Q: What does DFT (PBEsol) give for In5AlFe4Mn2 (space group I4/mmm)?
A: The ρ is 8.398 g cm⁻³, the average nearest-neighbor distance is 2.671 Å, the unit cell dimension a is 4.498 Å, the c-axis lattice parameter is 18.26 Å, the average bond length from Al to its 8 closest atoms is 2.589 Å and the average bond length from In to its 8 closest atoms is 2.746 Å.

Task: estimate the rVV10 result for PtNbS3Se (space group P3m1).
Answer: ρ 6.304 g cm⁻³, average nearest-neighbor distance 2.502 Å, unit cell dimension a 3.443 Å, c-axis lattice parameter 11.88 Å and ⟨d⟩ from the Pt site to its 6 NNs 2.529 Å

Task: estimate the DFT (PBEsol) result for Cd3PBrI2 (space group Pm).
Answer: ρ 4.862 g cm⁻³, average nearest-neighbor distance 2.616 Å, unit cell dimension a 7.133 Å, b-axis lattice constant 4.386 Å, c-axis lattice parameter 7.668 Å and angle β between the conventional lattice vectors a and c 91.78 deg

Q: What does DFT (PBEsol) give for Zn3Fe3Ru2OsTa3 (space group Imm2)?
A: The ρ is 13.26 g cm⁻³, the average nearest-neighbor distance is 2.595 Å, the unit cell dimension a is 4.250 Å, the b-axis lattice constant is 12.75 Å, the c-axis lattice parameter is 6.006 Å and the average bond length from Ru to its 8 closest atoms is 2.598 Å.

Q: What does HSE06 hybrid DFT give for CsFeF6 (space group R-3m)?
A: The ρ is 3.429 g cm⁻³, the average nearest-neighbor distance is 1.924 Å, the unit cell dimension a is 7.961 Å, the c-axis lattice parameter is 8.012 Å and the ⟨d⟩ from the Cs site to its 12 NNs is 3.253 Å.

Task: estimate the r2SCAN meta-GGA result for Cs2SeF2Br3Cl (space group Fmm2).
Answer: ρ 3.773 g cm⁻³, average nearest-neighbor distance 2.595 Å, unit cell dimension a 10.33 Å, b-axis lattice constant 10.50 Å, c-axis lattice parameter 10.69 Å and ⟨d_NN⟩ for Cl 2.444 Å

Task: estimate the r2SCAN meta-GGA result for Ru4Sr2Si3Ge (space group Amm2).
Answer: ρ 6.582 g cm⁻³, average nearest-neighbor distance 2.553 Å, unit cell dimension a 6.026 Å, b-axis lattice constant 6.025 Å, c-axis lattice parameter 10.23 Å and average bond length from Ge to its 4 closest atoms 2.443 Å

Task: estimate the r2SCAN meta-GGA result for InAu3 (space group I4/mmm).
Answer: ρ 15.94 g cm⁻³, average nearest-neighbor distance 2.919 Å, unit cell dimension a 4.250 Å, c-axis lattice parameter 16.28 Å and ⟨d⟩ from the Au site to its 12 NNs 2.963 Å

Q: What does r2SCAN meta-GGA give for Al8N5P3 (space group P3m1)?
A: The ρ is 2.876 g cm⁻³, the average nearest-neighbor distance is 2.000 Å, the unit cell dimension a is 3.379 Å, the c-axis lattice parameter is 22.13 Å and the first-shell ⟨d⟩ at the Al site is 2.058 Å.

Q: What does r2SCAN meta-GGA give for SnWHf (space group I4/mmm)?
A: The ρ is 13.20 g cm⁻³, the average nearest-neighbor distance is 2.891 Å, the unit cell dimension a is 4.110 Å, the c-axis lattice parameter is 14.33 Å and the ⟨d⟩ from the W site to its 12 NNs is 2.927 Å.

Task: estimate the r2SCAN meta-GGA result for Al5P4Sb (space group I-4m2).
Answer: ρ 2.857 g cm⁻³, average nearest-neighbor distance 2.413 Å, unit cell dimension a 3.971 Å, c-axis lattice parameter 28.05 Å and ⟨d⟩ from the Al site to its 4 NNs 2.433 Å

Task: estimate the r2SCAN meta-GGA result for Au2Ru3OsSc6 (space group I4mm).
Answer: ρ 9.294 g cm⁻³, average nearest-neighbor distance 2.773 Å, unit cell dimension a 4.624 Å, c-axis lattice parameter 19.34 Å, average bond length from Ru to its 8 closest atoms 2.775 Å and average bond length from Os to its 8 closest atoms 2.774 Å